DFT results

r2SCAN meta-GGA gives Y9Ni2As5Se4 (R-3m) a heat of formation of -1.8 eV per atom.
DFT (PBE) gives HfOs3 (Pm-3m) a heat of formation of -0.1 eV per atom.
r2SCAN+U predicts that RbTlCrF4 (No. 119) has a heat of formation of -2.5 eV per atom.
r2SCAN meta-GGA gives lutetium niobate (LuNbO4) (No. 141) a heat of formation of -3.3 eV per atom.
r2SCAN+U gives PbFe2O4 (No. 182) a heat of formation of -1.4 eV per atom.
r2SCAN+rVV10 gives LaInTe2 (No. 166) a heat of formation of -1.2 eV per atom.
r2SCAN meta-GGA predicts that SrNb2O6 (Amm2) has a heat of formation of -3.1 eV per atom.
r2SCAN meta-GGA predicts that CaMnPb (P4/nmm) has a heat of formation of -0.4 eV per atom.
r2SCAN meta-GGA predicts that NiAuTe2 (No. 164) (NM calculation) has a heat of formation of 0.0 eV per atom.
r2SCAN meta-GGA gives ScTiO3 (No. 148) (NM calculation) a heat of formation of -3.4 eV per atom.
r2SCAN meta-GGA predicts that SmZnTl (No. 194) has a heat of formation of -0.4 eV per atom.
HSE06+D3 predicts that LuBi3O4Se2 (P4mm) has a heat of formation of -1.6 eV per atom.
r2SCAN meta-GGA gives NaCr3O8 (No. 12) a heat of formation of -2.0 eV per atom.
r2SCAN+rVV10 gives ordered CoI0.5Br2.5 (No. 92) a heat of formation of -0.4 eV per atom.
r2SCAN meta-GGA predicts that Na3AgBi2O6 (No. 5) has a heat of formation of -1.3 eV per atom.
r2SCAN+rVV10 gives potassium hexachloroplumbate (K2PbCl6) (No. 225) a heat of formation of -1.6 eV per atom.